Compound  Symmetry  Case  Method  Remark  Result
ZnGaInO4  P2/m, No. 10  Ga self-interstitial, ordered cation arrangement, net magnetization 0 μB (q = +3), 1 μB (q = +2), local-minimum rather than ground-state structure for q = +3  HSE  the same atoms are lower as another defect; one charge is never the lowest (negative U)  transition level above valence band (+3/+2) 2.61 eV; transition level below conduction band (+3/+2) 0.41 eV
Al2O3 (amorphous, 7.2 surface OH per nm²)  -  surface O atom (bonded to 3 Al, and to Zn of the adsorbate; 2.7 Å below the adsorbate-free surface's top heavy atom; one of 2 alike) beside reacted ZnEt2 (split into C2H5Zn (on O) and C2H5 (on Al)), surface coverage 0.45 nm⁻²  PBEsol ΔSCF on r²SCAN+rVV10 geometries  its lab check passed, but had no case like this; one small patch, and a learned potential made the glass; the surface is metastable, as it has a lower form; other products may be lower  core-level O 1s binding energy (from the vacuum level of the adsorbate-free surface, calibrated to one measured line) 536.00 eV; core-level O 1s binding-energy shift (relative to the substrate's own line) -0.05 eV
oxygen vacancy (V_O) in the vicinity of the Al2O3/GaN(0001) interface  -  0.8 Å into amorphous Al2O3 from interface 1, Ga face (0001) of GaN against Al2O3, site bonded to 2 Al + 1 Ga  HSE  one site in one model  net spin moment (charge state 0) 0.00 μB; shortest distance across the vacancy, Al-Ga (charge state 0) 2.69 Å
the reaction RuH(PF2)2(PF3)2* → Ru(PF2)2(PF3)2* + H* on Ru(0001)  -  -  harmonic transition-state theory on RPBE//rev-vdW-DF2  a bond is so stretched that an adsorbate may be little more than its pieces  log10 of the forward rate constant in s⁻¹ (200 °C) 12.6; log10 of the forward rate constant in s⁻¹ (300 °C) 12.7; log10 of the forward rate constant in s⁻¹ (400 °C) 12.7
one added water molecule (whole or as two hydroxyls) in amorphous Ga-Zn oxide (Ga:Zn = 1:1)  -  at a site beside a void where it rests at charge 0 as two hydroxyls, with O bonded to Zn at 1.96 Å, Zn at 2.02 Å, Zn at 2.14 Å, and O bonded to Zn at 1.95 Å, Zn at 1.99 Å, Zn at 2.35 Å, Fermi level at the conduction band minimum, against water vapour  HISS  a learned potential made the glass; not checked against measurements, and a related check on crystals missed; without dispersion; one site in one model  formation energy (charge 0) -0.47 eV
wurtzite AlN with Mg on 8.33% of the cation sites and Zr on 8.33% of the cation sites  -  (0001) film at +2% biaxial strain, one quasi-random Al40Mg4Zr4N48 cell, single domain  LDA  the same calculation in r2SCAN+rVV10 missed its lab check  piezoelectric constant d33,f of a clamped film (along its normal) 11.82 pm/V
gaseous MoHF5  -  name: pentafluorohydridomolybdenum  ωB97M-V//ωB97X-D3(BJ)  -  change in the cation's energy on relaxing from the neutral's geometry (the cation is rearranged) -5.12 eV; change in the anion's energy on relaxing from the neutral's geometry -0.66 eV
Zr(NMe2)4 adsorbed on Si(111), with one H on each top Si atom  -  molecular adsorbate, areal density 0.87 nm⁻²  r²SCAN+rVV10  -  shortest nonbonded distance from adsorbate H to surface H 2.29 Å